Computed values

rutile hafnium oxide by r2SCAN → density 9.27 g/cm³, energy above competing phases 41 meV/atom, cohesive energy 7.78 eV/atom [measured: HfO2 (phase not stated): density = 10.108 g/cm³ (X-ray diffraction), cohesive energy = 7.98 eV per atom (atomization enthalpy at 298 K, from measured heats, thermochemical cycle)]
Cu$_{2}$MnBaGe (P4/nmm) by r2SCAN → density 6.42 g/cm³, energy above competing phases 108 meV/atom, cohesive energy 3.60 eV/atom, states at Fermi level 0.26 per eV per atom
Mg2(SO4)S (P2/c) by r²SCAN+rVV10 → density 2.69 g/cm³, energy above competing phases 88 meV/atom, cohesive energy 4.66 eV/atom
LaCu$_{3}$O$_{5}$C (P2$_{1}$/c) by r²SCAN+rVV10 → density 5.67 g/cm³, energy above competing phases 58 meV/atom, cohesive energy 5.53 eV/atom
Nb$_{5}$CrO$_{6}$ (P4/mmm) by PBEsol → density 7.14 g/cm³, energy above competing phases 63 meV/atom, states at Fermi level 0.42 per eV per atom
SnCrF$_{7}$ (Imma) by r²SCAN+U+rVV10 → density 3.89 g/cm³, energy above competing phases 34 meV/atom
Ga$_{7}$Cr$_{2}$Ge (R-3m) by r2SCAN → density 6.33 g/cm³, cohesive energy 3.15 eV/atom, states at Fermi level 0.209 per eV per atom
TaY$_{2}$O$_{5}$ (Pnma) by r2SCAN → density 6.71 g/cm³, energy above competing phases 124 meV/atom, cohesive energy 7.28 eV/atom
Ga2MoO6 (C2) by r2SCAN → density 5.69 g/cm³, energy above competing phases 46 meV/atom, cohesive energy 5.19 eV/atom
Nb2HgZn2Al2Si2 (Amm2) by r2SCAN → density 7.05 g/cm³, energy above competing phases 79 meV/atom, cohesive energy 3.92 eV/atom, states at Fermi level 0.25 per eV per atom
BaRuF5 (P21/c) by r2SCAN → density 5.55 g/cm³, energy above competing phases 41 meV/atom, cohesive energy 4.73 eV/atom
NbIn$_{2}$Zn$_{2}$N$_{5}$ (Cmc2$_{1}$) by r2SCAN → density 6.15 g/cm³, energy above competing phases 248 meV/atom, cohesive energy 3.98 eV/atom, states at Fermi level 0.23 per eV per atom